Simulation summary

trigonal ordered Si0.5Ge0.25Sn0.25 (P3m1), -1% biaxial strain parallel to (0001) by DFT-PBE -> calculated Eg 0.00 eV